First-principles data

## Σ59 (553)[1-10] symmetric tilt grain boundary in fcc Cu, uniaxial strain normal to the GB at 0 K (transverse lattice clamped), 50-site bicrystal supercell, 2.5 Å minimum lateral extent, 12 Å between boundaries
RPBE results
remark: not checked against measurements
ITS change from bulk (same loading direction, primitive cell): -47.1 %